Mg5Zn2O7 (001) in C2/m, 13.2 Å film by PBE+D3 -> CBM depth below vacuum 2.41 eV
VCr2O6 in P42/mnm, (001) surface, 12.8 Å film by rSCAN -> electron work function 4.70 eV
SnSiC2 in I-42d, (110) surface, 10.1 Å film by HSE06@PBE -> ionisation energy 5.61 eV
CoNiIn2 in P4/mmm, (110) surface, 4.4 Å film by DFT (r2SCAN) (remark: doubtful: it includes the strain energy of another functional's geometry) -> γ_surf 0.95 J m⁻²